Simulation summary

1. Ba3MgRe2N6 (#164): r2SCAN electron mass m* in the basal (ab) plane 0.91 m_e, electron effective mass along c 0.88 m_e
2. BaPdV2O8 (#147): r2SCAN electron mass m* in the basal (ab) plane 5.9 m_e, electron effective mass along c 34 m_e
3. C18H20Ag2N4O6S2 (P-1): r²SCAN+rVV10 electron m* at 16° relative to [1−10] 7.9 m_e, electron m* at 18° relative to [110] 13 m_e
4. KCaAsS4 (#11): r²SCAN+rVV10 b-axis electron effective mass 0.48 m_e, effective electron mass at 11° to the ab-plane normal 1.6 m_e, electron effective mass at 11° from the a axis 2.0 m_e